Calculated properties

Calculations on a Zr<sub>Si</sub>-B<sub>Si</sub> pair in α-quartz O<sub>2</sub>Si (charge 0, spin 1/2, about C1 symmetry, nucleus: Si with 4 O at 1.60 to 1.64 Å, 3.01 Å from the atom with the most spin) with r²SCAN on HSE06 geometries yield a N↑ − N↓ in the atom's Voronoi cell of -0.001 electrons.
With LAK on r²SCAN geometries, we obtain for a Ga atom (bonded to 4 O; 3.93 Å from the defect) at an O vacancy with one H 3.2 Å away (charge -1; as H on metal; the missing O was bonded to 3 In and 1 Ga; the metals nearest to the vacant site are Zn at 1.4 Å, In at 1.8 Å, In at 2.3 Å, Ga at 3.0 Å and Ga at 3.5 Å) in low-density a-InGaZnO<sub>4</sub> (ρ = 5.53 g/cm³) (remark: such values missed their lab check; a learned potential made the glass; metals trap two of the electrons, and in HSE06 such forms are almost never as stable as charge +1; includes a lasting rearrangement of the glass) a C_Q (e²qQ/h) of ⁷¹Ga of 19.0 MHz.